First-principles data

Q: What does transition-state theory on HSE06-D3(BJ)//r2SCAN+rVV10 give for the reaction O-H* + Ru(tmm)(CO)3 → O-Ru(CO)3(tmm·H)* (Ru(tmm)(CO)3 = tricarbonyl(trimethylenemethane)ruthenium) at a full inhibitor layer of trimethoxy(propyl)silane (bound by Si(nPr)(OMe)3 + H* → SiC5H13O2* + CH4O; 2.5 per nm²) on a-HfO2 (6.7 OH/nm²) (at a gas pressure of 10 Pa, in a 1.19 nm² simulation cell) (remark: not checked against measurements; from a constrained structure, not a true saddle; one patch of a glass that a learned potential made; the final products' energy is unknown; with estimated vibrations)?
A: The log10(r_net / s⁻¹) per site at 150 °C, competing reactions neglected is -44.9, the log10(r_net / s⁻¹) per site at 250 °C, competing reactions neglected is -36.6 and the log10(r_net / s⁻¹) per site at 350 °C, competing reactions neglected is -31.0.

Task: estimate the transition-state theory on rev-vdW-DF2//r2SCAN+rVV10 result for the reaction Cl* + SiMe3(NMe2) → NMe2* + SiMe3Cl (SiMe3(NMe2) = (dimethylamino)trimethylsilane) on α-cristobalite SiO2(101) with 4.9 Cl per nm² (1.63 nm² cell, gas at 10 Pa) (remark: this method missed its lab check on sticking probabilities).
Answer: log10(r_net / s⁻¹) per site at 150 °C, competing reactions neglected -19.6, log10(r_net / s⁻¹) per site at 250 °C, competing reactions neglected -16.5, log10(r_net / s⁻¹) per site at 350 °C, competing reactions neglected -14.4 and log10(r_net / s⁻¹) per site at 450 °C, competing reactions neglected -12.8

Task: estimate the transition-state theory on rev-vdW-DF2//r2SCAN+rVV10 result for the reaction N-H* + Ru(tmm)(CO)3 → N-Ru(CO)3(tmm·H)* (Ru(tmm)(CO)3 = tricarbonyl(trimethylenemethane)ruthenium) at a full inhibitor layer of dichlorodimethylsilane (bound by SiMe2Cl2 + H* → SiC2H6Cl* + HCl; 2.6 per nm²), less one molecule per cell, on a-Si3N4 slab terminated by NH2 (4.3 nm⁻²) and NH (4.3 nm⁻²) (at a gas pressure of 10 Pa, in a 1.16 nm² simulation cell) (remark: not checked against measurements; from a constrained structure, not a true saddle; its edge-sharing tetrahedra may be unusually reactive; one patch of a glass that a learned potential made; the product can fall back, so it assumes a further step that takes 1 s; the slab has a lower form; the true top may be higher; with estimated vibrations).
Answer: log10(r_net / s⁻¹) per site at 150 °C, competing reactions neglected -16.0, log10(r_net / s⁻¹) per site at 250 °C, competing reactions neglected -15.6 and log10(r_net / s⁻¹) per site at 350 °C, competing reactions neglected -15.2

Task: estimate the transition-state theory on optB88-vdW//r2SCAN+rVV10 result for the reaction Hf(MeCp)2Me(OMe) → Hf(MeCp)2(OMe)* + Me* (Hf(MeCp)2Me(OMe) = methoxo(methyl)bis(methylcyclopentadienyl)hafnium) at a full inhibitor layer of pyridine (bound by pyridine → C5H4N* + ½ H2; 4.7 per nm²), less one molecule per cell, on bare W(110) (1.48 nm² cell, gas at 10 Pa) (remark: not checked against measurements; a product has no bond to the surface, and might desorb; the product can fall back, so it assumes a further step that takes 1 s; with estimated vibrations).
Answer: log10(r_net / s⁻¹) per site at 150 °C, competing reactions neglected -18.0, log10(r_net / s⁻¹) per site at 250 °C, competing reactions neglected -16.9 and log10(r_net / s⁻¹) per site at 350 °C, competing reactions neglected -16.9

Q: What does transition-state theory on r2SCAN+rVV10 give for the reaction OH* + HCOOH → O2CH* + H2O on a-Al2O3 (7.2 OH/nm²) (at a gas pressure of 10 Pa, in a 1.11 nm² simulation cell) (remark: this method missed its lab check on sticking probabilities; includes a surface proton's move; one patch of a glass that a learned potential made; other bonds change too; the slab has a lower form; with estimated vibrations)?
A: The log10(r_net / s⁻¹) per site at 150 °C, competing reactions neglected is 3.4, the log10(r_net / s⁻¹) per site at 250 °C, competing reactions neglected is 4.4, the log10(r_net / s⁻¹) per site at 350 °C, competing reactions neglected is 4.2 and the log10(r_net / s⁻¹) per site at 450 °C, competing reactions neglected is 4.1.

Q: What does transition-state theory on r2SCAN+rVV10 give for the reaction HfCp(NMe2)3 → Hf(C5H5)(NMe2)2* + NMe2* (HfCp(NMe2)3 = (cyclopentadienyl)tris(dimethylamido)hafnium) on pristine Ru(0001) (at a gas pressure of 10 Pa, in a 1.01 nm² simulation cell) (remark: this method missed its lab check on sticking probabilities; crowded by its periodic images; the product can fall back, so it assumes a further step that takes 1 s; with estimated vibrations)?
A: The log10(r_net / s⁻¹) per site at 150 °C, competing reactions neglected is -7.2, the log10(r_net / s⁻¹) per site at 250 °C, competing reactions neglected is -5.9, the log10(r_net / s⁻¹) per site at 350 °C, competing reactions neglected is -5.0 and the log10(r_net / s⁻¹) per site at 450 °C, competing reactions neglected is -4.4.